DFT results

Crystal; Symmetry; Case; Method; Result
MoWSSe3; Cm, No. 8; two-dimensional crystal, 1-layer-thick film; GLLB-SC; reciprocal of the direction-averaged inverse hole effective mass 0.503 mₑ
Mg2CdZn2S5 (magnesium cadmium zinc sulfide); R3m, No. 160; -; PBEsol; "reciprocal of the direction-averaged inverse hole effective mass 0.559 mₑ; isotropic shear modulus μ (Hill approximation) 22.34 GPa; VRH-averaged elastic modulus E 60.10 GPa; C11 95.74 GPa; C12 51.36 GPa"